Simulation summary

Calculations on Cd3Hg4S4Se3 (space group R3m) with SevenNet-l3i5+D3(BJ) (machine-learned potential) yield a minimum optical phonon frequency ω_min at the Γ point (imaginary modes negative) of 13.43 cm^-1.